{"formula": "Sc4C7", "sg": "P21/c", "xc": "r2SCAN", "shear modulus [GPa]": 85.6, "Young's modulus [GPa]": 213, "Poisson ratio": 0.24, "density [g/cm³]": 3.36, "hydrostatic bulk modulus [GPa]": 136, "universal anisotropy index": 0.29}
{"formula": "AlFe5Y", "sg": "Pnma", "xc": "r2SCAN", "mean Bader charge (Y) [e]": 1.60, "mean Bader charge (Fe) [e]": -0.45, "mean Bader charge (Al) [e]": 0.67}
{"formula": "Cl4F2K2U", "sg": "P-1", "xc": "HSE06", "computed least direct gap [eV]": 3.61}
{"formula": "Sc2Ru2In", "sg": "Immm", "xc": "r2SCAN", "resistivity times mean free path along worst axis [×10⁻¹⁶ Ω m²]": 18.4}